At the r²SCAN level, MgCu2SiSe3S (Pmn21) shows a shear modulus of 27 GPa and a Young's modulus of 71 GPa.
At the r²SCAN level, Pd7Mn (Fm-3m) shows a shear modulus of 58 GPa and a Young's modulus of 157 GPa.
According to r²SCAN+rVV10, Ga2NiHf6 (P-62m) has a shear modulus of 75 GPa and a Young's modulus of 189 GPa.
At the r²SCAN level, In3BiTe2 (I4/mmm) shows a shear modulus of 23 GPa and a Young's modulus of 59 GPa.
According to r²SCAN+U, Sc7Cr8RhTe8O48 (P-1) has a shear modulus of 99 GPa and a Young's modulus of 252 GPa.
At the r²SCAN level, TaNaN2 (R-3m) shows a shear modulus of 107 GPa and a Young's modulus of 258 GPa.
According to r²SCAN, ZrHf2C3 (P-3m1) has a shear modulus of 187 GPa and a Young's modulus of 445 GPa.
At the r²SCAN+rVV10 level, InLu2 (P63/mmc) shows a shear modulus of 38 GPa and a Young's modulus of 96 GPa.
At the r²SCAN level, Rh15Mn16LaSi16 (Cm) shows a shear modulus of 55 GPa and a Young's modulus of 146 GPa.
According to r²SCAN+rVV10, V3Sr2O9 (Cc) has a shear modulus of 39 GPa and a Young's modulus of 102 GPa.
At the r²SCAN level, SnTi3Nd4O14 (R-3m) shows a shear modulus of 101 GPa and a Young's modulus of 257 GPa.
At the r²SCAN level, Al2AuGd (Cmcm) shows a shear modulus of 61 GPa and a Young's modulus of 153 GPa.
According to r²SCAN+rVV10, CaRbBr3 (Pnma) has a shear modulus of 10 GPa and a Young's modulus of 26 GPa.
At the r²SCAN level, WY3B7 (Cmcm) shows a shear modulus of 157 GPa and a Young's modulus of 363 GPa.
According to r²SCAN+rVV10, HfVGa (Imma) has a shear modulus of 81 GPa and a Young's modulus of 200 GPa.
At the r²SCAN level, GaCd2CuTe4 (I-4) shows a shear modulus of 20 GPa and a Young's modulus of 51 GPa.
According to r²SCAN+rVV10, YLi3S3 (R-3) has a shear modulus of 33 GPa and a Young's modulus of 81 GPa.
At the r²SCAN level, Sc2BC2 (I4/mmm) shows a shear modulus of 78 GPa and a Young's modulus of 199 GPa.
At the r²SCAN level, PtGeTe (P213) shows a shear modulus of 74 GPa and a Young's modulus of 185 GPa.
According to r²SCAN, TmCuGa (Pnma) has a shear modulus of 58 GPa and a Young's modulus of 145 GPa.
According to r²SCAN+U, TiFe3Bi3SrO12 (R3) has a shear modulus of 53 GPa and a Young's modulus of 137 GPa.
At the r²SCAN+rVV10 level, In3Co (P42/mnm) shows a shear modulus of 51 GPa and a Young's modulus of 128 GPa.
According to r²SCAN, RhLaGe2 (Cmcm) has a shear modulus of 43 GPa and a Young's modulus of 114 GPa.
At the r²SCAN level, CuMg4 (I4/m) shows a shear modulus of 23 GPa and a Young's modulus of 60 GPa.